Calculated properties

r²SCAN predicts that neutral oxygen at an interstitial site in ordered Sn0.5Ge0.25Si0.25 in Cm (24-site supercell) (remark: doubtful: the average over energy may be far from the value at the Fermi level itself, and can even change the other way) has a near-Fermi-level density of states (DOS, window half-width ≈ 0.4 eV) of 0.033 states/eV per atom.

PBEsol gives the (010) surface of IrNi5 in Cm (6.4 Å film) a near-Fermi-level density of states (DOS, window half-width ≈ 0.2 eV) of 1.650 states/eV per atom, a spin polarisation near the Fermi level of -55.92 % and a maximum site-projected spin moment of 0.808 μ_B.

r²SCAN predicts that a (110) thin film of AlMoTi2 (ca. 14 Å thick, outermost titanium exchanged for tantalum) has a theoretical band gap of 0.00 eV.

HSE06 gives the (001) surface of HfZr2CN2 in I4/mmm (13.8 Å film) a near-Fermi-level density of states (DOS, window half-width ≈ 0.2 eV) of 0.225 states/eV per atom.